Computed values

Q: What does r2SCAN give for Cs3SO4H (space group P-43m, no. 215)?
A: The calculated band gap is 3.12 eV.

Q: What does PET-MAD-S 1.6 (machine-learned potential) give for scandium silver silicide (ScAg5Si) (space group P4/mmm, no. 123) (remark: doubtful: it relaxed to a cell whose proportions differ from the given one's by over 8%)?
A: The elastic constant C44 is 15.53 GPa, the Poisson's ratio (Hill average) is 0.403, the longitudinal speed of sound in a polycrystal is 3.616 km/s, the transverse speed of sound in a polycrystal is 1.461 km/s and the elastic Debye temperature is 186.2 K.